Computed values

With PET-OMat-S (machine-learned potential), we obtain for the (0001) surface plane of Ba3MnN3 in P63/m, hexagonal (10.9 Å film) a surface energy per unit area of 0.3 J/m^2.

With r²SCAN+rVV10, we obtain for the (001) surface of Sn3Se4 in C2/m (6.2 Å film) a theoretical min. direct gap of 1.210 eV.

Calculations on In2GaAl3Sb6 in Pm, monoclinic with PBEsol yield a theoretical max. energy gap near EF of 0.354 eV and a theoretical electronic gap between occupied and empty levels of 0.354 eV.

With r²SCAN+D3(BJ), we obtain for a 2D form of Ti2TeSe6 a conduction band minimum below the vacuum level of 5.2 eV.

Calculations on a 2D form of 6H-PbI2 (2 layers) with MACE-MPA-0+D3(BJ) (machine-learned potential) yield a cleavage energy of 0.2 J/m^2.

With r2SCAN, we obtain for a neutral W monovacancy (V_W) (12-fold site) in NbW3 in P42/mmc, tetragonal (32-atom cell) a mean outward displacement of first-shell atoms from the defect site of 0.005 Å and a largest displacement of a host atom of 0.035 Å.

With PBEsol, we obtain for a thin film exposing the (11-20) face of La2Zr3Zn2 (about 8 Å thick (on the ordered crystal's own axes), with Lu for the outermost La) a mean density of states in a window of roughly ±0.2 eV centred on EF of 1.177 states/eV per atom.

Calculations on the (010) surface plane of Ge3O4 in Pbam, orthorhombic (16.7 Å film) with PBEsol yield a surface energy per unit area of 0.4 J/m^2.

Calculations on As substituting for Cr in TiCr2 in Fd-3m (1 in 16) with optB86b-vdW (remark: doubtful: the average over energy may be far from the value at the Fermi level itself, and can even change the other way) yield a mean density of states in a window of roughly ±0.4 eV centred on EF of 0.815 states/eV per atom.

With TASK, we obtain for the (100) surface plane of MgH2OCl2 in Pnma, orthorhombic (8.8 Å film) an ionization potential (IP) of 7.8 eV.

With r2SCAN, we obtain for Zr2Pd2Cu2GaIn in P-4m2, tetragonal a unit-cell edge length a of 4.506 Å, a c-axis lattice parameter of 6.474 Å, a ρ of 8.931 g/cm^3, a nearest-neighbor distance averaged over all atoms of 2.749 Å and a mean In–neighbor distance (8 nearest neighbors) of 2.826 Å.

With PET-OMat-S (machine-learned potential), we obtain for Sn on the Ga site (Sn_Ga) in Fe4CoGa in P4/mmm, tetragonal (1 in 4) a substitution energy E_sub of 1.0 eV.

Calculations on the (10-11) surface of Ni3Cu2 in R-3m (4.3 Å film) with optB88-vdW yield a work function Φ of 4.8 eV.

Calculations on a neutral Nb monovacancy (V_Nb) (site 2 of 5) in TaNb14Mo in P4/mmm, tetragonal (32-atom cell) with vdW-DF3-opt1 yield a mean density of states in a window of roughly ±0.4 eV centred on EF of 1.264 states/eV per atom.

Calculations on In2TeS5 in P1, triclinic with r2SCAN (remark: doubtful) yield a directionally averaged hole effective mass (harmonic mean) of 2.902 m₀.

With HSE06, we obtain for the (100) surface plane of FrNa2Bi in Pmmn, orthorhombic (8.2 Å film) (remark: doubtful: this k-mesh is coarse for a metal) a conduction band minimum below the vacuum level of 3.1 eV.

Calculations on a sheet of Nb3S4 in P-3m1 (2 layers) with LDA yield a work function Φ of 5.9 eV.

With HSE12s, we obtain for the (010) surface plane of YAsSe in Pnma, orthorhombic (3.9 Å film) a theoretical electronic band gap of 0.8 eV.

With DD-r²SCANH, we obtain for Fr3CsCuBr3 in Amm2, orthorhombic a theoretical electronic band gap of 3.7 eV.

Calculations on a neutral Rh monovacancy (V_Rh) in Sr2LaRh in Cm, monoclinic (36-atom cell) with HSE06 yield a mean density of states in a window of roughly ±0.4 eV centred on EF of 0.733 states/eV per atom.

Calculations on Al6As5N in P31m, trigonal with SG4 yield an average volume per atom of 20 A^3/atom.

With r2SCAN, we obtain for Ta3Si2 in P4/mbm, tetragonal an E_form of -0.6 eV per atom.

With MS-PBEl, we obtain for Ni4Bi2Sb2AsP3 in P1, triclinic a mean density of states in a window of roughly ±0.4 eV centred on EF of 0.378 states/eV per atom.

With r2SCAN, we obtain for Zr3ZnIn2 in P4/mmm, tetragonal a mean density of states in a window of roughly ±0.4 eV centred on EF of 0.715 states/eV per atom.